Calculated properties

FeSi2 (P4/mmm, No. 123), Na_Fe, 5.56% Na-doped by MS-B86bl => density of states within about 0.4 eV of the Fermi energy 0.380 states/eV per atom